Ru2CoAl3 (space group P4/mmm), (101) surface, 13.9 Å film
functional: HISS
calculated band gap: 0.00 eV

yttrium iridium gold carbide (Y$_{2}$IrAuC) (space group P4/mmm, #123)
functional: r2SCAN
lattice constant a: 5.008 Å
lattice constant c: 3.836 Å